- 180° domain wall on the (010) plane of Pca2_1 ZrO$_{2}$, tetragonal-like pattern retained with a half-cell shift of the polar layers, biaxial strain of -3% normal to the polar axis: LDA on r2SCAN+rVV10 geometries (remark: not checked against measurements) domain wall formation energy (DWE) 292.7 mJ/m²